Computed values

hybrid DFT (HSE06) predicts that the In(Si)–Cr(i) complex in Si-I (total magnetic moment 4 μB for q = +1 and 5 μB for q = 0) (remark: such values missed their lab check) has an emission width at 0 K (electron capture at charge +1) of 0.09 eV and an emission width at 0 K (hole capture at charge 0) of 0.07 eV.

HISS predicts that the C(Si)–V(Si) complex in 4H-SiC (hk configuration on Si sites, total magnetic moment 3 μ_B for q = -1 and 2 μ_B for q = -2) (remark: the spin is unsure; such values missed their lab check) has an emission width at 0 K (electron capture at charge -1) of 0.41 eV and an emission width at 0 K (hole capture at charge -2) of 0.41 eV.

DD-r²SCAN predicts that N on O's site next to N on O's site in monoclinic HfO2 (space group P21/c) (on the O site with 4 Hf neighbours at a mean 2.20 Å and the O site with 4 Hf neighbours at a mean 2.20 Å, net spin 1 μB at charge -1 and 0 μB at charge -2, in a metastable form at charge -2) (remark: one charge is never the lowest (negative U); the pair isn't bound at some charges; such values missed their lab check) has an emission width at 0 K (electron capture at charge -1) of 0.54 eV.

DFT (r2SCAN) predicts that a C(Al) center in α-Al2O3 (space group #167) (total magnetic moment 1 μB for q = 0 and 0 μB for q = -1) (remark: it has rearranged away from the named sites; such values missed their lab check) has an emission width at 0 K (hole capture at charge -1) of 0.88 eV.